Computed values

formula, system, functional, ²⁷Al quadrupolar coupling constant [MHz], N↑ − N↓ in the atom's Voronoi cell [electrons]
AlN, "Mg-for-Al substitution adjacent to a Ti-for-Al substitution (MgAl–TiAl), charge -1, spin 1/2, about Cs symmetry, nucleus: Al with 4 N at 1.85 to 1.90 Å, 3.18 Å from the atom with the most spin, mean of 2 alike", DD-PBE0 on HSE06 geometries, 2.26, 0.005